## SiH$_3$N(CH$_3$)$_2$* → SiH$_2$N(CH$_3$)$_2$* + H* on Si-terminated tetragonal MoSi$_2$(112) with 16.9 preadsorbed Si atoms/nm², simulation cell of 1.24 nm² in the surface plane
harmonic transition-state theory on r2SCAN+rVV10//rev-vdW-DF2 results
remark: the same calculation in rev-vdW-DF2 missed its lab check on clean surfaces' barriers; the surface itself rearranges; the layer has a lower arrangement that the search missed; the layer rearranges into a lower form than its reference; may be too fast, as any rise to the separated fragments isn't counted
log10 of the forward rate constant in s⁻¹ at 200 °C: 1.0
log10 of the forward rate constant in s⁻¹ at 300 °C: 2.9
log10 of the forward rate constant in s⁻¹ at 400 °C: 4.2

## the reaction NiCl2* → NiCl* + Cl* on Al-terminated NiAl(100)
harmonic transition-state theory on r2SCAN+rVV10//rev-vdW-DF2 results
remark: the same calculation in rev-vdW-DF2 missed its lab check on barriers; it probably has a faster way to split
log10 of the forward rate constant in s⁻¹ at 200 °C: 10.3
log10 of the forward rate constant in s⁻¹ at 300 °C: 10.8
log10 of the forward rate constant in s⁻¹ at 400 °C: 11.0
log10 of the backward rate constant in site⁻¹ s⁻¹ at 300 °C and unit coverages: 9.9
log10 of the reactive sticking coefficient at 300 °C: 0.0

## the reaction Ir(EtCp)(cod)* → Ir(EtCp)* + cod* on Ir(111) precovered with 1.2 (EtCp) per nm², 1.61 nm² cell, cod: 1,5-cyclooctadiene
harmonic transition-state theory on rev-vdW-DF2 results
remark: this method missed its lab check on clean surfaces' barriers; a lower path, on which other bonds change too, may exist; DFT didn't follow the whole path; may be too fast, as any rise to the separated fragments isn't counted
log10 of the forward rate constant in s⁻¹ at 200 °C: -8.8
log10 of the forward rate constant in s⁻¹ at 300 °C: -5.0
log10 of the forward rate constant in s⁻¹ at 400 °C: -2.3
log10 of the reactive sticking coefficient at 300 °C, neglecting site blocking by the layer: -11.5

## bond-breaking step MoBr$_4$* → MoBr$_3$* + bromine adatom on molybdenum (110) with a preadsorbed CH$_3$ density of 7.1 nm⁻², simulation cell of 1.12 nm² in the surface plane
harmonic transition-state theory on RPBE//rev-vdW-DF2 results
remark: may be too fast, as any rise to the separated fragments isn't counted; the reactant is unbound in this method, so this means little
log10 of the forward rate constant in s⁻¹ at 200 °C: 9.2
log10 of the forward rate constant in s⁻¹ at 300 °C: 9.9
log10 of the forward rate constant in s⁻¹ at 400 °C: 10.4

## reaction HfH(cyclo[CCHCHCHCH])Cp(NH)Cl* → HfH(cyclo[CCHCHCHCH])Cp(NH)* + Cl* on Hf/N-terminated HfN(100)
harmonic transition-state theory on rev-vdW-DF2 results
remark: this method missed its lab check on barriers
log10 of the forward rate constant in s⁻¹ at 200 °C: 10.7
log10 of the forward rate constant in s⁻¹ at 300 °C: 11.0
log10 of the forward rate constant in s⁻¹ at 400 °C: 11.2
log10 of the backward rate constant in site⁻¹ s⁻¹ at 300 °C and unit coverages: 9.4

## surface reaction Ta(CH$_3$)$_3$Cl$_2$* → Ta(CH$_2$)(CH$_3$)$_2$Cl$_2$* + H* on silicon-terminated TaSi$_2$(10-12) precovered with 3.9 N(CH$_3$)$_2$/nm², simulation cell of 1.53 nm² in the surface plane
harmonic transition-state theory on rev-vdW-DF2 results
remark: this method missed its lab check on clean surfaces' barriers; the surface itself rearranges; the layer rearranges into a higher form than its reference, and a lower one may exist; getting through the layer probably has a higher barrier; may be too fast, as any rise to the separated fragments isn't counted
log10 of the forward rate constant in s⁻¹ at 200 °C: -9.0
log10 of the forward rate constant in s⁻¹ at 300 °C: -6.0
log10 of the forward rate constant in s⁻¹ at 400 °C: -3.9
log10 of the reactive sticking coefficient at 300 °C, neglecting site blocking by the layer: -19.5

## reaction Ru(tmm)(CO)3* → Ru(tmm)(CO)2* + CO* on Ru(0001) precovered with 7.5 CO per nm², 1.59 nm² cell, tmm: trimethylenemethane
harmonic transition-state theory on optB88-vdW//rev-vdW-DF2 results
remark: the same calculation in rev-vdW-DF2 missed its lab check on clean surfaces' barriers; an earlier saddle may be higher; may be too fast, as any rise to the separated fragments isn't counted
log10 of the forward rate constant in s⁻¹ at 200 °C: 12.2
log10 of the forward rate constant in s⁻¹ at 300 °C: 12.4
log10 of the forward rate constant in s⁻¹ at 400 °C: 12.5
log10 of the reactive sticking coefficient at 300 °C, neglecting site blocking by the layer: 0.0

## the reaction Rh(cyclo[CH2CH2CHCHCH2CHCHCH])(acac)* → Rh(acac)* + cyclo[CH2CH2CHCHCH2CHCHCH]* on Rh(100), acac: acetylacetonate
harmonic transition-state theory on optB88-vdW//rev-vdW-DF2 results
remark: the same calculation in rev-vdW-DF2 missed its lab check on barriers; only an estimate, as no saddle converged
log10 of the forward rate constant in s⁻¹ at 200 °C: 2.3
log10 of the forward rate constant in s⁻¹ at 300 °C: 4.4
log10 of the forward rate constant in s⁻¹ at 400 °C: 5.8
log10 of the backward rate constant in site⁻¹ s⁻¹ at 300 °C and unit coverages: 0.7